Formula  Case  Functional  Remark  Result
otherwise H-covered Si(001)-2×1  reaction B(CH3)3(g) → B(CH3)2* + CH3* (dissociative adsorption) at the two atoms of one dimer (bare Si and bare Si), 2.36 nm² cell  RPBE//r2SCAN+rVV10  r2SCAN+rVV10 missed its lab check on barriers  ΔE‡ relative to the adsorbed reactants 0.20 eV; ΔE‡ relative to separated reactants 0.46 eV; Ea (reverse) 1.82 eV; overall reaction barrier, taken as the largest uphill energy difference from any earlier to any later state 0.46 eV
α-cristobalite SiO₂(101) surface with a single-silanol density of 4.9 nm⁻²  reaction O-SiH(NMe2)2* → O-SiH2(NMe2)* + MeN=CH2 (β-hydride elimination; following O-H* + SiH(NMe2)3 → O-SiH(NMe2)2* + HNMe2; the grafted Si is bonded to one O of the surface), A = 1.63 nm² per surface cell  r2SCAN+rVV10  not checked against measurements; a lower path may exist  barrier height 3.04 eV; ΔE‡_rev (adsorbed products) 1.37 eV